W(110) (clean surface), isopropoxodimethylaluminium adsorbed on a full inhibitor layer of (dimethylamino)trimethylsilane (bound by SiMe3(NMe2) → SiC5H14N* + ½ H2; 2.0 per nm²), less one molecule per cell,, 1.48 nm² of surface per supercell
functional: transition-state theory on optB88-vdW//r²SCAN+rVV10
remark: not checked against measurements; with estimated vibrations
molecular desorption activation energy from the local Arrhenius slope at 250 °C: 2.66 eV
log10 of the rate coefficient for molecular desorption in s⁻¹ at 150 °C: -11.8
log10 of the rate coefficient for molecular desorption in s⁻¹ at 250 °C: -5.8
log10 of the rate coefficient for molecular desorption in s⁻¹ at 350 °C: -1.7